Calculated properties

With DFT (PBEsol), we obtain for zinc-site gallium in Ag3Sr2Zn (space group Fmmm) (on 1 of 6 sublattice sites) a substitution energy of -0.24 eV.

With vdW-DF3-opt2, we obtain for Sb substituting for Sn (site 1 of 4) in Sn2Si3 (space group Cm) (1 in 12) (remark: doubtful: it includes the strain energy of another functional's geometry) a substitution energy of 0.65 eV.

Calculations on ruthenium-site copper in Ge3RuSr (space group I4mm) (on 1 of 5 sublattice sites) with DFT (PBEsol) yield a substitution energy of 0.13 eV.

Calculations on Ge substituting for As in Rb2NaAs (space group P63/mmc) (1 in 8) with mBEEF (remark: doubtful: it includes the strain energy of another functional's geometry) yield a substitution energy of 2.18 eV.

With r²SCAN+D4, we obtain for sodium-site strontium in ClNaO3 (space group P2_13) (on 1 of 8 sublattice sites) a substitution energy of 0.49 eV.

Calculations on aluminum-site silicon in AlTi3Zn (space group C2/c) (on 1 of 6 sublattice sites) with MACE-MPA-0 (machine-learned potential) yield a substitution energy of -0.45 eV.

With r²SCAN+D3(BJ), we obtain for oxygen-site sulfur (site 1 of 2) in barium dioxide (space group Cmce) (on 1 of 16 sublattice sites) a substitution energy of 0.45 eV.

With DFT (PBEsol), we obtain for As substituting for Sb (site 5 of 5) in Ga5AlPSb5 (space group P1) (1 in 10) a substitution energy of -0.52 eV.

Calculations on aluminum-site zinc in AlCoRuTa (space group F-43m) (on 1 of 8 sublattice sites) with hybrid DFT (HSE06) yield a substitution energy of 1.42 eV.

With r²SCAN+rVV10, we obtain for titanium-site yttrium in Cr2Ti (space group Fd-3m) (on 1 of 8 sublattice sites) a substitution energy of 2.48 eV.

Calculations on indium-site lead (site 2 of 2) in In3ScSe6Y2 (space group C2/m) (on 1 of 12 sublattice sites) with r²SCAN+rVV10 yield a substitution energy of 0.96 eV.

With r²SCAN+rVV10, we obtain for tungsten-site hafnium in 2H-tungsten(IV) selenide (on 1 of 8 sublattice sites) a substitution energy of -1.01 eV.